Simulation summary

Compound	Symmetry	Case	Functional	Remark	Result
TaN	P-6m2, hexagonal	(01-12) surface, structure type: WC, slab: 16.3 Å, cell: 1×1 (relaxed), plane spacing at cut: 0.42 Å, terminations: N and Ta (opposite sides), face: N-terminated, site: outermost N	r2SCAN meta-GGA	r2SCAN probably overstates the clean faces' magnetism	outward displacement from the ideal bulk position -0.09 angstrom; in-plane displacement from the bulk position 0.59 angstrom; q_Bader -1.39 e; shortest nitrogen-tantalum distance 1.917 angstrom; atomic magnetic moment 0.00 Bohr magnetons
BaTiO3	P4mm	(001) surface, tetragonal perovskite structure, 16.5 Å slab, relaxed in the 1×1 cell, cut between atomic planes 1.97 Å apart, with O outermost on one side and Ba on the other, on the side cut with Ba outermost, for the Ba atom 0.03 Å below the outermost atom	r2SCAN meta-GGA	in r2SCAN the structure is unstable, or nearly so, even before it's strained; may depend on the slab's thickness	outward displacement from the ideal bulk position -0.22 angstrom; in-plane displacement from the bulk position 0.00 angstrom; q_Bader 1.52 e; shortest barium-oxygen distance 2.753 angstrom
Rh	Fm-3m, cubic	kink in the step along [1-10] on the (110) surface, unreconstructed, from vicinal (15 17 -3), kink spacing 8.0 Å, terrace width 10.1 Å, averaged over Rh atoms with coordination number 9 (cutoff 3.20 Å)	DFT (PBEsol)	-	outward displacement from the bulk position normal to the vicinal surface -0.06 angstrom; average relative bond-length change Δd/d_bulk -1.2 %; centre of gravity of the occupied d states referenced to the Fermi energy -2.67 eV
Ni2Al3	P-3m1, trigonal	(10-10) surface, D5₁₃, 17.3 Å slab relaxed in a 1×1 cell, cut between planes 1.16 Å apart giving one Al-terminated face and one Ni+Al face, on the Ni+Al face, Al atom 2.19 Å below the top atom	r2SCAN meta-GGA	-	outward displacement from the ideal bulk position -0.03 angstrom; in-plane displacement from the bulk position 0.03 angstrom; q_Bader 1.88 e; shortest aluminum-nickel distance 2.3 angstrom